First-principles data

compound; space group; system; functional; remark; result
intermetallic Ti2VPd; Ama2, no. 40; -; r2SCAN+SOC; -; N(E) within ~0.4 eV of E_F 1.002 states/eV per atom
Sc2Ga3AlN6 (scandium gallium aluminum nitride); C2/m, no. 12; -; DFT (PBEsol); without LO-TO splitting; highest optical phonon frequency at Γ 678 1/cm
CsH; P-6m2; neutral Cs vacancy, 36-atom cell, Cs-rich; WC; doubtful: it includes the strain energy of another functional's geometry; formation energy E_f 2.78 eV
trigonal KLiSO4; -; sodium substituting for lithium, 1 out of 6; HSE06 hybrid DFT; -; "lattice constant a 5.226 angstrom; unit-cell parameter c 8.752 angstrom; ⟨d⟩ from the doped site to its 4 NNs 2.189 angstrom; atomic volume change ΔΩ/Ω_0 3.039 %"
Cs2ZrBr5I; I4mm, no. 107; rubidium substituting for cesium, 1 out of 8; DD-RSH-CAM; -; "calculated widest DOS gap near the Fermi level E_F 4.688 eV; calculated occupied-unoccupied gap 4.688 eV"
PtPd2Al; I4/mcm; -; mBEEF; -; N(E) within ~0.2 eV of E_F 0.543 states/eV per atom
fergusonite LaNbO4; C2/c, no. 15; (110) surface plane, 4.9 Å thick film; SevenNet-l3i5 (machine-learned potential); doubtful; surface energy γ 0.67 J m-2
ZrW2MoN2 (zirconium tungsten molybdenum nitride); P4mm, no. 99; (110) surface plane, 6.4 Å thick film; r2SCAN+rVV10; -; surface energy γ 2.29 J m-2
ordered Hf0.5Zr0.5Sb0.5As0.5; P6_3mc, no. 186; neutral antimony antisite on the arsenic site, 32-atom host supercell, chemical potentials taken from the elemental phases; r2SCAN+rVV10+SOC; doubtful: it includes the strain energy of another functional's geometry; formation energy E_f 1.54 eV
Bi2SbSe3; P-3m1, no. 164; tin substituting for bismuth (site 2 of 2), 1 out of 12; r2SCAN+D3(BJ); -; energy of substitution 0.06 eV
Sr4MgZnSb2As2; Cm; -; M06-SX; -; calculated band gap E_g 1.05 eV
FePd7; I4/mmm; -; r2SCAN meta-GGA; -; "N(E) within ~0.4 eV of E_F 0.874 states/eV per atom; spin polarization around the Fermi energy -34.02 %; largest on-site spin moment 3.600 Bohr magnetons"